Simulation summary

When Ni$_9$PtFe$_2$ [P4/mmm, No. 123] is calculated with MACE-MPA-0 (machine-learned potential) (remark: without LO-TO splitting), the ω$_{max}$(Γ) is 257 cm-1. When HgPbSTe [R3m, No. 160] is calculated with MACE-MPA-0 (machine-learned potential) (remark: without LO-TO splitting), the ω$_{max}$(Γ) is 153 cm-1. We ran PET-MAD-S 1.6 (machine-learned potential) on SnCs$_4$PCl$_3$ [P$\bar{6}$m2, No. 187] (remark: without LO-TO splitting) and found that its ω$_{max}$(Γ) is 382 cm-1. When β-RuTa is calculated with PBE (remark: without LO-TO splitting), the ω$_{max}$(Γ) is 136 cm-1.